Simulation summary

r²SCAN on HSE06 geometries predicts that N on O's site next to Y on Hf's site in monoclinic HfO2 (P21/c) (charge +3, spin 1/2, on the O site with 3 Hf at a mean 2.08 Å, about C1 symmetry, nucleus: Hf with 7 O at 2.02 to 2.26 Å and 1 N at 2.58 Å, 2.58 Å from the atom with the most spin) (remark: the isotropic part lacks core polarization) has an isotropic hyperfine coupling constant of ¹⁷⁷Hf of 16.9 MHz and an axial part (A∥ − A_iso)/2 of the ¹⁷⁷Hf hyperfine tensor of 1.09 MHz.